Simulation summary

| Compound | Symmetry | Theory | net magnetic moment μ [μB per atom] |
|---|---|---|---|
| sodium nitrate | Cc | PBEsol | 0.00 |
| Rb2GeS3 | C2/m | r2SCAN+rVV10 | 0.00 |
| BaBH4Br | R3m | r2SCAN+rVV10 | 0.00 |
| Mg4As2Te | R-3m | r2SCAN+rVV10 | 0.00 |
| Au2Ca | I4/mmm | PBEsol | 0.00 |
| SrPd3Zn2 | P6/mmm | r2SCAN | 0.00 |
| BeRuSi | I4mm | r2SCAN | 0.00 |
| V6FeIr | Pm-3 | r2SCAN | 0.00 |
| TaCoPb2O6 | Fm-3m | r2SCAN+U | 0.00 |
| NaH3SSe | Cc | rev-vdW-DF2 | 0.00 |
| LaAgPb | F-43m | r2SCAN | 0.00 |
| La4O5Se | P-3m1 | r2SCAN | 0.00 |